| compound | functional | remark | result |
|---|---|---|---|
| Ti3Al(10-10) (P6_3/mmc)/NbN(100) (Fm-3m) stack | r2SCAN+rVV10 | - | work of separation 3.11 J/m²; shortest distance across 2.01 Å; contact potential 0.483 eV |
| CaTiO3(100) (Pnma)/Ca2Ta2O7(110) (Fd-3m) stack | r2SCAN+rVV10 | - | work of separation 0.855 J/m²; shortest distance across 2.16 Å; interface dipole 0.115 eV |
| Zn(0001) (P6_3/mmc)/Ar(111) (Fm-3m) stack | r2SCAN+rVV10 | this method failed a lab check: work of separation | work of separation 0.154 J/m² |
| FeSi(100) (P2_13)/SnO2(100) (P4_2/mnm) stack | r2SCAN+rVV10 | - | work of separation 2.10 J/m²; shortest distance across 1.65 Å; interface dipole -1.45 eV |